Computed values

diamond cubic Si, pair made of interstitial N and Bi at a substitutional site (N_i–Bi_Si), Cs-symmetric defect, net charge +2; r²SCAN; average N–Si bond length (2 bonds of the defect N, 64-site supercell, single k-point) 1.719 Å; total spin magnetic moment 0 μB